DFT results

compound & symmetry & system & functional & remark & result \\
\hline
MgIn$_2$SnAs$_4$ & #121 & - & LDA & doubtful: the gap is so narrow that the bands may be crossed or inverted & computed min. direct gap 0.127 eV \\
MgBi$_2$Te$_4$ & #166 & applied [0001]–[1-100] shear of +2.4% & DD-r2SCANH & - & computed min. direct gap 1.238 eV \\
CdZn5Te6 & P3m1 & - & r2SCANh & - & computed min. direct gap 2.013 eV \\
CaGeP2O8 & C2/m & - & TPSSh & - & computed min. direct gap 5.716 eV \\
CuZn$_2$AlSe$_4$ & #121 & - & HSE06 & - & computed min. direct gap 2.248 eV \\
InGa$_2$Al$_3$Sb$_6$ & #156 & at a pressure of 1 GPa & HSEsol & - & computed min. direct gap 0.852 eV \\
Li4CuNBrCl & Imm2 & +1% biaxial strain in the (010) plane & DSH & - & computed min. direct gap 3.962 eV \\
Hg6SeSTe4 & C2, monoclinic & - & HSE06 & - & computed min. direct gap 1.544 eV \\
CsAcF$_4$ & #123 & uniaxially strained by +1% along [001] & rSCAN & - & computed min. direct gap 6.936 eV \\
CsZn4P3 & P4/mmm & -1.2% [001] uniaxial strain & TPSS & doubtful: the gap is so narrow that the bands may be crossed or inverted & computed min. direct gap 0.128 eV \\
Au$_2$Al$_2$S$_2$TeSe & #1 & - & HSE06 & - & computed min. direct gap 2.686 eV \\
3R-molybdenum disulfide & #160 & uniaxially strained by +2% along [1-100] & PBE0 & - & computed min. direct gap 2.904 eV \\
RbNaCdTe2 & I-4m2 & - & HSE06 & - & computed min. direct gap 1.835 eV \\
SnGe$_5$S$_2$Te$_4$ & #8 & uniaxially strained by -2% along [100] & HSE06 & doubtful: the cells may differ in a second way, such as a distortion that only some of them made, so their differences needn't come from the stated change & computed min. direct gap 0.556 eV; elastic strain energy -2.793 meV per atom; uniaxial stress (+ tensile, − compressive) 1.431 GPa \\
La$_2$PtO$_2$ & #139 & - & WC & - & computed min. direct gap 1.190 eV \\
MgCdZnTe$_3$ & #1 & - & DD-r2SCANH & - & computed min. direct gap 2.823 eV \\